## tetragonal Ir$_{8}$Pt (I4/mmm), (100) facet, 16.3 Å thick layer
SevenNet-l3i5 (machine-learned potential) results
surface energy σ: 2.52 J m⁻²

## hexagonal BaGaPd$_{2}$ (P6$_{3}$/mmc), (10-10) facet, 7.6 Å thick layer
r2SCAN+SOC results
work function φ: 3.05 eV

## cubic AgBiSr$_{2}$ (Fm-3m), (110) facet, 5.6 Å thick layer
DFT (r2SCAN) results
surface energy σ: 0.54 J m⁻²

## Ni6ZnGa8 (R-3), (0001) surface, 9.7 Å film
DFT-PBEsol results
density of states N(E) averaged over approximately E$_{F}$ ± 0.2 eV: 0.322 states/eV per atom